Simulation summary

## MgSO$_4$ (space group I4$_1$/amd, No. 141)
HSE06 results
calculated VBM–CBM gap: 7.95 eV

## BaFe$_2$Si$_2$O$_8$ (space group P-3, No. 147)
r²SCAN+U results
atomic volume: 15.6 Å3/atom